We ran hybrid DFT (HSE06) on Mg on La's site in La3AlO6 (Cmc21) (site 8b at 0.19 0.39 0.04) (remark: further charges may be stable) and found that its transition level above valence band (+1/-1) is 1.48 eV and its transition level below conduction band (+1/-1) is 4.32 eV.
When Ni incorporated on the Zr sublattice (Ni_Zr) in ZrBaO3 (No. 140) is calculated with hybrid DFT (HSE06) (remark: further charges may be stable), the transition level above valence band (+2/0) is 0.97 eV, the transition level below conduction band (+2/0) is 3.73 eV, the transition level above valence band (0/-2) is 1.01 eV and the transition level below conduction band (0/-2) is 3.69 eV.
We ran r2SCAN+rVV10 with HSE06 band edges on H vacancy in C22H8F8 (P-1) (site 2i at 0.52 0.44 0.86) and found that its transition level above valence band (0/-1) is 2.98 eV and its transition level below conduction band (0/-1) is 0.45 eV.
When Mg incorporated on the Cu sublattice (Mg_Cu) in Ga2Cu2Te3S (No. 5) is calculated with hybrid DFT (HSE06), the transition level above valence band (+1/0) is 1.47 eV and the transition level below conduction band (+1/0) is 0.01 eV.